Cs2GeP2 (Ibam), -3.6% biaxial strain in the (100) plane, other dimensions held by DFT-PBEsol → wavenumber of the lowest-lying optical phonon at the Brillouin zone centre (negative if imaginary) 47.44 cm^-1
V₄Hf₂CN₅ (P3m1, no. 156) by DFT-HSE06 → D(E) averaged from about 0.4 eV below to about 0.4 eV above E_F 0.408 states/eV per atom
Al4N3P (P-43m), at 4 GPa by DFT-r2SCAN → unit-cell edge length a 4.614 angstrom, D_calc 3.059 g/cm^3, mean nearest-neighbour distance 1.974 angstrom, shortest Al–neighbor distance in the first coordination shell 1.945 angstrom, maximum first-shell bond length around aluminum 2.178 angstrom, (V − V_0)/V_0 -2.312 %
CuScMg₂ (P4mm, no. 99) by DFT-PBEsol → ρ_0λ within the basal plane 11.35 10⁻¹⁶ Ω m², ρλ product along [001] 11.47 10⁻¹⁶ Ω m², Poisson's ratio (Voigt–Reuss–Hill average) 0.247, longitudinal acoustic velocity (polycrystalline average) 5.364 km s⁻¹, transverse acoustic velocity v_T in polycrystalline form 3.107 km s⁻¹, elastic Debye temperature θ_D 382.8 K
NiInSb (F-43m, no. 216) by SOGGA → V/N 19.5 Å^3/atom
TlZnCsCl₄ (I4mm, no. 107) by DFT (LDA) → ΔH_f -1.64 eV/atom
Zr₃Te₂Se (R32, no. 155) by r2SCAN+rVV10 → formation energy referenced to the P-6m2 phases of ZrTe and ZrSe 44.76 meV per atom
ZnO, +1.5% shear deformation between [1-100] and [11-20] by DFT-PBEsol → calculated E_g 0.69 eV; vs observed: unstrained ZnO (P63mc): band gap = 3.2 eV (300 K)
GaAgTi (Amm2, no. 38), constrained to the ScAgGa lattice by PBEsol+DMFT → largest long-lived d-shell local moment in the paramagnetic state 0.522 Bohr magnetons, max. d-shell μ_inst 1.756 Bohr magnetons, QP mass enhancement 1.462
Sr2ZnSi3 (Cm), on the lattice of Sr2ZnAl3 by DFT-r2SCAN (remark: doubtful: a control may not isolate what it is meant to, or may not be quite as described) → D(E) averaged from about 0.2 eV below to about 0.2 eV above E_F 0.397 states/eV per atom
SnInZn (P4/nmm, no. 129), constrained to the ZnInGa lattice by PET-OMAD-S (machine-learned potential) (remark: without LO-TO splitting) → highest Γ-point phonon frequency 215 cm^-1
RhZr₂Mg (P4mm, no. 99), at 3 gigapascals by DFT-r2SCAN → wavenumber of the lowest-lying optical phonon at the Brillouin zone centre (negative if imaginary) 131.1 cm^-1